crystal  case  functional  remark  result
reaction Al(acac)(CH3)2* → Al(CH3)2* + acac* on Al-terminated RuAl(100)  acac: acetylacetonate  rev-vdW-DF2  this method puts whole depositions too far uphill  ΔE of reaction with adsorbates at infinite separation 1.66 eV
2×1-reconstructed Si(001) with unrebonded SB steps, otherwise H-terminated  reaction SiH2CH3* + H* → SiH2* + CH4(g) (elimination from an adsorbed fragment; the group's CH3 leaves with the other site's H) at two neighbouring atoms of a step's edge (Si-SiH2CH3 and Si-H), 4.73 nm² surface cell  HSE06-D3(BJ)//r2SCAN+rVV10  not checked against measurements  energy change of reaction to the separated products at the most favorable site identified 0.94 eV
otherwise clean Si₀.₅Ge₀.₅(001)-(2×1) coherently strained to Si (−2.0% strain)  reaction SiHCl2* → SiCl2* + H* (decomposition of an adsorbed fragment; the group's H moves to a surface Si atom that is three or more bonds from its site, and its Si atom bonds to a surface Ge atom that is two bonds from its site) at the two atoms of one dimer (Si-SiHCl2 and Si-H), 2.36 nm² surface cell  r2SCAN+rVV10  not checked against measurements; one random arrangement of the alloy; the reference surface relaxed to a lower form  energy change of the reaction -0.52 eV
reaction Ru(cymene)(chd)* + O* → Ru(cymene)* + cyclo[CH(O)CH2CH2CHCHCH]* on Ru(10-15)  chd: 1,3-cyclohexadiene, cymene: p-cymene  r2SCAN+rVV10//rev-vdW-DF2  this method puts whole depositions too far uphill  ΔE of reaction with adsorbates at infinite separation 0.50 eV
GaN(0001) with 0.75 ML OH + 0.25 ML H₂O on the surface Ga atoms  reaction SiMe3(NMe2) → SiC5H15N(H)* (in which the surface's O-H bond parts, with what it took from the surface in brackets; SiMe3(NMe2) = (dimethylamino)trimethylsilane), 1.05 nm² supercell  r2SCAN+rVV10  not checked against measurements; the polar slab has an unscreened field; the slab has a lower form  energy of the adsorbed products relative to the separated reactants -0.90 eV
SiH₂OC(CH₃)(CHC(CH₃)(O))* → SiH₂* + acac* on Co(0001)  acac: acetylacetonate  optB88-vdW//rev-vdW-DF2  not checked against measurements  ΔE of reaction with adsorbates at infinite separation 0.23 eV
bare Mo(110) surface  reaction MoCl5 → MoCl5* (between the inhibitors) at a full inhibitor layer of butanethiol (bound by BuSH → C4H9S* + ½ H2; 5.9 per nm²), 1.54 nm² supercell  r2SCAN+rVV10  not checked against measurements; the inhibitors move aside, over an unknown barrier  energy of the adsorbed products relative to the separated reactants -2.24 eV
the reaction SiBr2N(CH3)2* → N(CH3)2* + SiBr2* on Si-terminated hexagonal MoSi2(10-11)  -  rev-vdW-DF2  not checked against measurements  ΔE of reaction with adsorbates at infinite separation -0.24 eV
amorphous SiO2 with 4.1 OH per nm²  reaction O-H* + Hf(MeCp)2Me(OMe) → O-Hf(MeCp)2(OMe)* + CH4 (Hf(MeCp)2Me(OMe) = methoxo(methyl)bis(methylcyclopentadienyl)hafnium), 1.45 nm² cell  ωB97M-V//r2SCAN+rVV10  not checked against measurements; one patch of a glass that a learned potential made; the gaseous product is hardly bound there; the reference surface relaxed to a lower form; the slab has a lower form  energy of the adsorbed products relative to the separated reactants -2.81 eV
reaction H2* + I* → HI* + H* on Si-terminated TiSi(210) (axes b < c < a)  -  r2SCAN+rVV10//rev-vdW-DF2  not checked against measurements  ΔE of reaction with adsorbates at infinite separation 1.05 eV
non-crystalline MgSiO₃  reaction Mg-O + HF → Mg-F + H-O of one molecule with one Mg-O bond, 3-bond average, typical sites  r2SCAN+rVV10  this method missed its lab check on reaction energies; a learned potential made the glass; the search is unsure in glasses with a metal; many such bonds gave no path; at some sites the attacked bond doesn't fully break  ΔEr with respect to the isolated gas molecule and the empty glass host (exothermic if < 0) -0.37 eV
reaction Hf(N(CH3)2)* + H* → Hf* + HN(CH3)2* on Si-terminated HfSi(210) (axes b < c < a)  -  optB88-vdW//rev-vdW-DF2  this method puts whole depositions too far uphill  ΔE of reaction with adsorbates at infinite separation 0.63 eV
CH₃CH₂C(O)CHCHC* + O* -> CH₃CHC(O)CHCHC* + OH* on Rh (211)  -  optB88-vdW//rev-vdW-DF2  not checked against measurements  ΔE of reaction with adsorbates at infinite separation -0.19 eV
reaction Ta(N(CH3)2)2(NH)* → Ta(N(CH3)2)2* + NH* on N-terminated ε-TaN(10-11)  -  rev-vdW-DF2  this method puts whole depositions too far uphill  ΔE of reaction with adsorbates at infinite separation 0.48 eV
amorphous HfO₂ with 6.7 OH per 100 Å² of surface  reaction O-H* + Hf(NMe2)4 → O-Hf(NMe2)3* + HNMe2 (Hf(NMe2)4 = tetrakis(dimethylamido)hafnium) at a full inhibitor layer of trimethoxy(propyl)silane (bound by Si(nPr)(OMe)3 + H* → SiC5H13O2* + CH4O; 2.5 per nm²), 1.19 nm² supercell  ωB97M-V//r2SCAN+rVV10  not checked against measurements; one patch of a glass that a learned potential made  energy of the adsorbed products relative to the separated reactants 0.20 eV; reaction energy from the separated reactants to the separated products 0.23 eV
the reaction CHNH* → CH* + NH* on Si/Ti-terminated Ti5Si3(0001)  -  r2SCAN+rVV10//rev-vdW-DF2  not checked against measurements; run without spin, with rev-vdW-DF2's change with spin added; the program warned about an electronic state  ΔE of reaction with adsorbates at infinite separation -1.29 eV
loss of one H atom from adsorbed AlH₂F to the W(110) surface, leaving AlHF* and H*  -  rev-vdW-DF2  this method puts whole depositions too far uphill  ΔE of reaction with adsorbates at infinite separation -0.16 eV
bare C54-phase TiSi₂(001)  reaction SiMe2(NMe2)2 → SiMe2(NMe2)* + NMe2* (with further changes of bonds; SiMe2(NMe2)2 = bis(dimethylamino)dimethylsilane), 1.57 nm² supercell  r2SCAN+rVV10  not checked against measurements; other bonds change too; the slab has a lower form  energy of the adsorbed products relative to the separated reactants -1.82 eV
the reaction Al(C2H5)3F* → Al(C2H5)3* + F* on Al/Rh-terminated RhAl(110)  -  optB88-vdW//rev-vdW-DF2  this method puts whole depositions too far uphill; a bond is so stretched that an adsorbate may be little more than its pieces  ΔE of reaction with adsorbates at infinite separation 0.38 eV
pristine (100) surface of TiN  reaction Mo(NtBu)2(NMe2)2 → Mo(NtBu)2(NMe2)* + NMe2* (Mo(NtBu)2(NMe2)2 = bis(tert-butylimido)bis(dimethylamido)molybdenum) at a full inhibitor layer of acetic acid (bound by AcOH → C2H3O2* + ½ H2; 5.6 per nm²), 1.78 nm² supercell  rev-vdW-DF2//r2SCAN+rVV10  not checked against measurements; a surface atom is drawn up, over an unknown barrier; the inhibitors move aside, over an unknown barrier  energy of the adsorbed products relative to the separated reactants 3.12 eV
surface dissociation step SiFI₂* + * → SiFI* + I* on Ni/Si-terminated NiSi(111)  -  RPBE//rev-vdW-DF2  not checked against measurements; the surface itself rearranges; an adsorbate has partly split  ΔE of reaction with adsorbates at infinite separation -0.65 eV
Cu2O(100) with 5.6 bridging OH per nm² (a model of copper's native oxide)  reaction [C2H5O]* + Hf(NMe2)4 → NMe2* + [C2H5O]Hf(NMe2)3 (Hf(NMe2)4 = tetrakis(dimethylamido)hafnium) at a full inhibitor layer of ethanol (bound by EtOH + OH* → C2H5O* + H2O; 5.6 per nm²), less one molecule per cell,, 1.43 nm² cell  rev-vdW-DF2//r2SCAN+rVV10  not checked against measurements; in the adsorbed product the ligand only bridges to the surface; other bonds change too  energy of the adsorbed products relative to the separated reactants 1.30 eV
a-Si₃N₄ with an areal density of 4.3 per nm² for NH₂ and 4.3 per nm² for NH  reaction N-H* + HfCp2Me2 → N-Hf(C5H5)2Me* + CH4 (HfCp2Me2 = bis(cyclopentadienyl)dimethylhafnium), 1.16 nm² supercell  r2SCAN+rVV10  not checked against measurements; its edge-sharing tetrahedra may be unusually reactive; one patch of a glass that a learned potential made; the slab has a lower form  energy of the adsorbed products relative to the separated reactants -2.01 eV; reaction energy from the separated reactants to the separated products -1.81 eV; ΔE_des (gaseous product) 0.20 eV
pristine α-Al₂O₃(0001)  etch step *AlF2 + HF(g) → *AlF2-F + H (on 1 O) (HF splitting its H-F bond; once the site has reacted with 2 HF), 1.37 nm² surface cell  r2SCAN+rVV10  not checked against measurements  product energy with respect to the separated reactants -3.48 eV